Relaxed structures from a DFT study of interstitial C near the interface of Al2O3 on 4H-SiC(0001)

They can include metastable forms and reference structures, such as a clean host or a free molecule. Learned potentials proposed many of the starting structures, and made any amorphous part.

A periodic cell (Al100C151H8O162Si150, charge -3, net moment 1 μB), relaxed in HSE06:
571
Lattice="10.6706 11.0892 0 -11.5242 11.0892 0 0.2194 0.2714 24.2736" pbc="T T T"
C -0.408 11.247 0.087
C -3.381 11.884 0.143
C 7.783 11.862 0.125
C -0.763 3.101 0.194
C -3.783 3.733 0.214
C -4.609 6.669 0.241
C 0.439 8.18 0.155
C -2.401 8.929 0.245
C -5.521 9.63 0.222
C 2.603 10.316 0.171
C 1.87 13.391 0.157
C -7.224 15.53 0.199
C 3.882 15.565 0.182
C -5.016 17.741 0.216
C 0.017 19.332 0.245
C -7.679 7.548 0.331
C 3.463 7.459 0.325
C 5.602 9.593 0.254
C -11.457 11.139 0.28
C 4.779 12.578 0.273
C -1.225 14.176 0.266
C -4.215 14.83 0.254
C 0.855 16.293 0.29
C -2.867 19.993 0.299
C 2.237 2.354 0.37
C 1.311 5.235 0.401
C -1.642 5.967 0.426
C -8.494 10.511 0.35
C -6.35 12.612 0.351
C -2.057 17.081 0.443
Si 0.862 9.927 0.728
Si 0.468 1.84 0.815
Si -2.478 2.515 0.772
Si -6.354 6.208 0.781
Si 4.769 6.177 0.792
Si -4.189 8.412 0.8
Si 6.897 8.384 0.845
Si -2.062 10.709 0.801
Si 6.077 11.335 0.795
Si -5.051 11.353 0.839
Si 3.058 12.047 0.788
Si 0.069 12.929 0.763
Si -2.922 13.609 0.816
Si 5.176 14.342 0.822
Si 1.262 18.09 0.849
Si -3.372 5.44 0.9
Si 1.714 7.011 0.876
Si 3.909 9.177 0.939
Si -10.204 9.906 0.939
Si 9.009 10.669 0.879
Si -5.912 14.361 0.869
Si 2.221 15.101 0.903
Si -3.78 16.538 0.911
Si 2.653 4.063 1.019
Si -1.173 7.699 0.959
Si -7.175 9.224 0.957
Si -8.028 12.187 1.028
Si -0.824 15.822 1.028
Si -1.608 18.794 1.004
Si -0.383 4.735 1.054
C 0.493 1.789 2.743
C -2.492 2.515 2.717
C -6.36 6.231 2.717
C 4.751 6.215 2.732
C -4.188 8.439 2.723
C 0.886 9.928 2.694
C -2.071 10.672 2.722
C 6.05 11.38 2.723
C 3.046 12.117 2.715
C 0.091 12.891 2.704
C -2.927 13.605 2.742
C 5.176 14.348 2.734
C -3.368 5.464 2.79
C 1.749 6.968 2.784
C -1.214 7.7 2.826
C 6.907 8.422 2.756
C -7.204 9.211 2.822
C 3.897 9.184 2.808
C -10.175 9.924 2.817
C 9.025 10.657 2.776
C -5.06 11.386 2.752
C -5.919 14.358 2.777
C 2.19 15.097 2.78
C -3.786 16.559 2.804
C 1.32 18.042 2.768
C 2.624 4.024 2.866
C -0.379 4.737 2.886
C -8.047 12.158 2.866
C -0.797 15.832 2.872
C -1.638 18.794 2.864
Si 1.338 11.636 3.343
Si 6.465 13.11 3.349
Si -1.226 1.298 3.383
Si 0.91 3.502 3.446
Si -2.103 4.228 3.423
Si -5.085 4.987 3.377
Si 3.05 5.764 3.42
Si -2.933 7.2 3.396
Si -5.906 7.947 3.371
Si 5.185 7.939 3.382
Si -8.907 8.677 3.424
Si 2.17 8.706 3.379
Si -0.795 9.445 3.377
Si -3.769 10.165 3.366
Si 7.313 10.155 3.386
Si -6.753 10.914 3.44
Si 4.335 10.909 3.378
Si -9.767 11.65 3.428
Si -1.632 12.391 3.353
Si -4.628 13.116 3.379
Si 3.475 13.844 3.364
Si 0.493 14.589 3.412
Si -2.517 15.321 3.426
Si -5.497 16.083 3.405
Si 2.618 16.827 3.386
Si -3.358 18.287 3.426
Si -1.222 20.524 3.435
Si 0.061 6.479 3.453
Si -7.607 13.885 3.458
Si -0.364 17.558 3.461
C -1.228 1.3 5.291
C 0.908 3.503 5.328
C -2.094 4.242 5.314
C -5.08 4.993 5.282
C 3.043 5.747 5.315
C 0.056 6.471 5.332
C -2.938 7.207 5.295
C -5.918 7.946 5.281
C 5.176 7.947 5.29
C -8.908 8.678 5.318
C 2.179 8.694 5.288
C -0.798 9.438 5.281
C -3.782 10.164 5.272
C 7.308 10.161 5.289
C -6.771 10.908 5.321
C 4.324 10.912 5.282
C -9.768 11.645 5.316
C 1.335 11.642 5.262
C -1.644 12.391 5.27
C -4.641 13.12 5.285
C 6.455 13.118 5.267
C -7.622 13.871 5.336
C 3.47 13.857 5.275
C 0.488 14.594 5.306
C -2.513 15.335 5.317
C -5.501 16.087 5.303
C 2.616 16.822 5.293
C -0.367 17.559 5.341
C -3.365 18.298 5.319
C -1.227 20.525 5.321
Si 0.475 1.781 5.936
Si 2.615 4.016 5.935
Si -0.381 4.742 5.933
Si -3.372 5.484 5.916
Si 4.749 6.233 5.932
Si 1.761 6.974 5.936
Si -1.23 7.714 5.915
Si -4.214 8.443 5.912
Si 6.875 8.442 5.928
Si -7.197 9.176 5.93
Si 3.892 9.186 5.909
Si 0.906 9.925 5.907
Si -2.077 10.666 5.897
Si 9.01 10.665 5.92
Si -5.06 11.394 5.912
Si 6.026 11.395 5.904
Si -8.058 12.139 5.932
Si 3.037 12.136 5.898
Si 0.061 12.869 5.907
Si -2.936 13.61 5.914
Si 8.148 13.61 5.919
Si -5.909 14.362 5.926
Si 5.177 14.354 5.899
Si 2.194 15.092 5.914
Si -0.798 15.826 5.933
Si -3.792 16.573 5.93
Si 4.32 17.314 5.918
Si 1.34 18.044 5.946
Si -1.656 18.795 5.936
Si 0.482 21.004 5.937
C 0.475 1.778 7.819
C 2.608 4.013 7.819
C -0.384 4.743 7.818
C -3.365 5.492 7.803
C 4.744 6.234 7.821
C 1.759 6.964 7.825
C -1.232 7.716 7.797
C -4.223 8.446 7.803
C 6.867 8.446 7.819
C -7.206 9.18 7.825
C 3.887 9.188 7.814
C 0.907 9.916 7.801
C -2.086 10.667 7.788
C 9.006 10.665 7.808
C -5.075 11.393 7.794
C 6.014 11.394 7.796
C -8.065 12.136 7.811
C 3.034 12.142 7.793
C 0.055 12.872 7.801
C -2.95 13.614 7.807
C 8.14 13.612 7.812
C -5.915 14.366 7.809
C 5.178 14.364 7.798
C 2.189 15.097 7.812
C -0.804 15.829 7.821
C -3.79 16.579 7.812
C 4.318 17.317 7.815
C 1.336 18.041 7.835
C -1.66 18.799 7.813
C 0.48 20.995 7.821
Si -0.818 3.009 8.426
Si 4.32 4.506 8.435
Si -1.661 5.997 8.438
Si -4.641 6.719 8.45
Si 0.472 8.192 8.445
Si -2.517 8.942 8.432
Si 8.575 8.938 8.442
Si 2.606 10.425 8.444
Si -0.374 11.143 8.423
Si -3.378 11.884 8.423
Si 7.709 11.882 8.436
Si -6.35 12.635 8.413
Si 4.743 12.637 8.418
Si -9.338 13.372 8.437
Si 1.762 13.373 8.436
Si -1.239 14.097 8.428
Si 3.896 15.589 8.442
Si -2.085 17.077 8.445
Si -0.803 22.222 8.443
Si 1.322 5.24 8.452
Si 3.462 7.468 8.459
Si -5.496 9.674 8.458
Si 5.59 9.677 8.467
Si -8.491 10.413 8.456
Si -4.215 14.869 8.457
Si 6.878 14.872 8.454
Si 0.901 16.315 8.463
Si -5.068 17.806 8.457
Si 3.039 18.546 8.464
Si 0.047 19.267 8.457
C -0.831 2.993 10.301
C 4.309 4.504 10.321
C -1.646 6.016 10.312
C -4.638 6.72 10.332
C 0.478 8.18 10.343
C 8.566 8.943 10.316
C -2.523 8.951 10.31
C 2.6 10.442 10.35
C -0.374 11.131 10.309
C -3.404 11.878 10.311
C 7.686 11.874 10.33
C -6.361 12.648 10.275
C 4.739 12.653 10.294
C -9.337 13.377 10.336
C 1.759 13.384 10.348
C -1.262 14.087 10.31
C 3.892 15.586 10.348
C -2.08 17.092 10.315
C -5.07 17.802 10.341
C 0.047 19.25 10.349
C -0.8 22.204 10.332
C 1.311 5.226 10.356
C 3.45 7.47 10.363
C -5.503 9.678 10.363
C 5.578 9.679 10.386
C -8.501 10.421 10.358
C -4.22 14.889 10.374
C 6.887 14.893 10.381
C 0.888 16.302 10.377
C 3.029 18.549 10.366
Si 0.469 1.769 10.89
Si 2.603 4.016 10.923
Si -0.424 4.732 10.933
Si 4.75 6.231 10.941
Si -2.101 10.668 10.905
Si 8.99 10.656 10.919
Si -8.05 12.155 10.929
Si 0.036 12.864 10.898
Si -2.978 13.593 10.888
Si 8.13 13.592 10.885
Si -5.935 14.364 10.915
Si 5.184 14.361 10.939
Si 4.335 17.322 10.948
Si -3.319 5.561 11.031
Si 1.745 6.94 10.972
Si -1.242 7.74 10.967
Si -4.219 8.437 10.995
Si 6.867 8.432 10.996
Si -7.207 9.191 10.97
Si 3.866 9.199 10.985
Si 0.901 9.899 10.954
Si -5.116 11.416 10.956
Si 5.971 11.413 10.994
Si 3.047 12.17 10.953
Si 2.183 15.102 10.963
Si -0.856 15.819 10.96
Si -3.754 16.634 11.028
Si 1.324 18.016 10.979
Si -1.681 18.811 10.96
Si 0.474 20.958 10.973
H 0.495 1.74 12.364
H 4.721 6.193 12.431
H 0.048 12.829 12.376
H 4.322 17.293 12.437
O -0.552 4.638 12.513
O -2.024 10.754 12.538
O -3.113 13.483 12.536
O 8.033 13.485 12.541
O -1.01 15.751 12.541
O 2.708 4.031 12.59
O -3.119 5.747 12.649
O 1.831 6.898 12.637
O -1.344 7.921 12.619
O -4.172 8.311 12.591
O 6.904 8.298 12.589
O -7.261 9.326 12.605
O 3.738 9.331 12.632
O 0.882 9.711 12.595
O 9.056 10.715 12.552
O 5.763 11.546 12.638
O -5.32 11.553 12.594
O -7.928 12.234 12.594
O 3.174 12.281 12.623
O -6 14.28 12.572
O 5.169 14.257 12.618
O 2.308 15.106 12.646
O 1.405 17.962 12.639
O -1.801 18.97 12.608
O 0.445 20.714 12.619
O -3.548 16.796 12.658
Al -6.824 10.902 13.474
Al -7.63 13.977 13.546
Al -2.989 7.434 13.569
Al 4.233 10.93 13.58
Al 3.564 13.971 13.569
Al -3.458 18.509 13.575
Al -1.73 4.055 13.673
Al 2.047 8.579 13.706
Al -0.952 9.472 13.718
Al -4.701 13.368 13.668
Al 6.505 13.361 13.682
Al -2.276 15.264 13.688
Al 1.515 19.519 13.733
Al -1.346 20.447 13.719
Al 9.15 12.083 13.772
Al -2.017 12.173 13.751
Al 2.504 5.489 13.898
Al 2.092 16.475 14.008
O -0.765 2.575 14.149
O -1.302 13.766 14.187
O 10.529 11.063 14.381
O -3.355 3.726 14.513
O -0.696 11.159 14.458
O -3.932 14.851 14.477
O -2.388 8.883 14.639
O -8.43 10.136 14.567
O 2.728 10.214 14.639
O -3.611 12.117 14.6
O 7.537 12.082 14.629
O -6.496 12.982 14.572
O -2.813 19.926 14.645
O 3.811 4.399 14.671
O 2.877 7.147 14.732
O -9.47 12.872 14.748
O 4.559 12.912 14.678
O 3.477 15.437 14.723
O 0.51 8.927 14.822
Al -9.951 11.163 14.827
O 2.367 18.144 14.779
O -0.01 19.64 14.8
O 1.223 4.613 14.928
Al 1.02 11.011 14.947
O 1.461 12.762 14.949
Al 0.714 2.869 15.038
O -1.342 5.182 15.061
O 5.201 10.373 15.123
O -5.935 10.489 15.094
Al 0.168 13.91 15.115
O 0.726 15.682 15.051
O -1.941 16.419 15.064
O -3.46 6.792 15.233
O -4.09 17.923 15.2
Al -4.031 16.196 15.637
Al -3.18 5.085 15.689
Al -4.437 11.231 15.834
Al 6.638 11.181 15.819
Al -0.47 16.67 15.935
Al 0.122 5.547 15.983
Al -7.267 9.668 16.014
Al 3.87 9.645 16.12
Al -6.8 12.552 16.243
Al -2.924 8.375 16.263
Al -3.384 19.437 16.263
Al 4.229 12.617 16.407
Al -7.311 15.487 16.371
Al 4.105 15.573 16.39
Al 2.839 7.23 16.509
O -10.439 10.72 16.547
O -5.582 15.48 16.545
Al 2.573 18.258 16.543
O -0.026 2.398 16.634
O 0.967 6.956 16.568
O 5.894 15.406 16.641
Al -0.002 19.723 16.616
Al 0.395 8.682 16.722
O 0.546 10.672 16.72
O -0.652 13.611 16.723
O -6.505 8.201 16.792
O -8.8 8.861 16.794
O -5.151 12.599 16.845
O 4.577 8.013 16.862
O 2.358 8.954 16.915
O -3.737 10.032 16.915
O 7.367 10.006 16.921
O -7.638 11.166 16.939
O 5.941 12.519 16.904
O 0.565 17.858 16.902
O 3.529 11.163 17.056
O -7.64 13.871 17.091
O -1.756 19.556 17.126
O -1.386 8.421 17.2
O 3.505 14.036 17.222
O 3.294 16.84 17.184
O -2.264 4.956 17.302
O 3.158 5.568 17.261
O -3.344 15.717 17.255
Al 0.294 0.933 17.555
O 0.334 4.748 17.619
Al -0.301 12.062 17.582
Al 6.559 14.053 17.647
Al -4.593 14.264 17.588
Al -1.007 3.548 17.736
O -3.823 7.404 17.703
O -1.12 16.289 17.652
O -4.107 18.439 17.727
Al -9.121 10.463 17.807
Al -1.768 14.576 17.803
Al 1.997 10.679 17.889
O 8.218 13.614 18.004
Al -5.475 7.794 18.189
O 1.344 12.403 18.186
O -3.101 13.489 18.158
Al -2.755 17.271 18.249
Al 5.694 7.77 18.252
Al -2.565 6.33 18.357
O -9.652 12.15 18.414
Al 2.136 13.978 18.371
Al 1.848 5.182 18.457
O 9.738 11.21 18.521
O -1.54 11.316 18.557
Al -8.255 13.215 18.601
O 1.04 15.334 18.572
Al 0.301 16.994 18.584
O 0.177 20.296 18.619
O 0.605 8.888 18.651
Al -3.846 10.295 18.729
Al 7.16 10.309 18.718
O -5.462 9.463 18.962
O 5.615 9.493 18.97
Al -1.597 20.094 18.954
Al -1.111 8.729 19.139
O 2.361 3.556 19.216
O -8.241 9.975 19.224
O -0.411 2.641 19.252
O 5.859 14.489 19.267
O -5.31 14.595 19.302
O -1.488 18.172 19.301
O -1.272 6.933 19.358
Al 8.854 12.514 19.404
O -1.077 13.847 19.364
O 5.542 6.41 19.51
O -5.785 6.491 19.549
O 2.546 10.22 19.487
O 7.115 11.909 19.546
O -6.904 12.31 19.463
O -2.821 9.233 19.635
O 8.24 9.235 19.573
Al -2.371 12.525 19.553
O 1.729 6.419 19.728
Al -6.679 10.507 19.699
O -4.187 11.823 19.711
O 1.215 17.961 19.736
O -3.11 5.452 19.776
Al 1.912 8.434 19.814
O -3.179 16.445 19.753
Al 1.37 19.758 19.903
Al -4.757 5.048 19.997
O 3.69 8.168 19.961
Al 4.236 10.115 19.972
Al -4.881 16.189 19.969
Al 1.036 2.845 20.19
O 4.42 12.011 20.168
O 2.098 13.85 20.164
Al 0.359 14.439 20.2
Al 5.81 13.082 20.411
Al -5.526 13.158 20.377
O -7.819 8.265 20.831
O -0.152 16.052 20.794
Al -1.752 6.173 20.92
Al 4.473 6.971 20.926
O -0.813 9.069 20.95
Al -1.853 17.276 20.944
Al -6.732 6.986 21.028
O -1.353 20.706 20.98
O -9.917 12.483 21.114
O 0.75 4.179 21.247
O 9.357 12.149 21.198
Al 3.18 12.941 21.204
Al -2.52 9.119 21.445
Al 8.49 9.099 21.393
O -1.975 12.045 21.409
Al -0.598 22.312 21.449
Al 1.55 5.85 21.453
O -6.586 10.415 21.485
O 0.778 11.266 21.521
O 4.469 14.14 21.505
Al 1.048 17.227 21.477
O 0.918 20.68 21.501
O 3.488 5.569 21.584
O 1.651 8.57 21.616
C 1.975 11.309 21.64
O -7.052 13.725 21.583
O 2.933 16.719 21.637
O -3.167 18.383 21.599
O -2.843 7.329 21.733
O -4.656 5.143 21.832
O -0.159 6.578 21.805
O 5.795 7.827 21.826
O 4.343 10.06 21.752
O -4.325 13.421 21.806
O 6.998 13.374 21.778
O -4.995 16.192 21.788
O -0.423 18.261 21.848
O -5.427 7.855 21.898
O -0.035 13.76 21.865
O -1.88 4.623 21.984
O -3.86 10.234 22.013
O 7.238 10.304 21.952
Al -8.413 12.608 22.145
O -2.272 15.779 22.137
Al -8.096 9.5 22.151
Al -0.003 8.346 22.392
Al -3.425 11.932 22.411
Al 7.971 11.943 22.368
Al -0.517 12.167 22.431
Al -3.445 3.918 22.521
Al -5.393 9.551 22.531
Al -4.556 17.83 22.534
Al -4.248 6.764 22.58
Al 2.857 9.524 22.634
Al 5.743 9.485 22.594
Al -3.832 15.015 22.568
Al -7.526 15.241 22.603
Al 3.619 15.294 22.585
Al -0.475 19.891 22.595
Al -0.252 4.372 22.723
Al -0.661 15.182 22.692
O 2.484 13.865 23.003
O -1.724 9.147 23.139
O -8.293 11.081 23.145
O 0.76 16.316 23.136
O 2.698 2.859 23.209
O 3.631 8.008 23.189
O -7.575 8.224 23.232
O -2.278 20.15 23.165
O -0.529 22.156 23.158
O 1.333 5.269 23.26
H -6.16 12.887 23.531
H 5.017 12.864 23.451
H -1.398 6.287 23.611
H -1.776 17.407 23.631
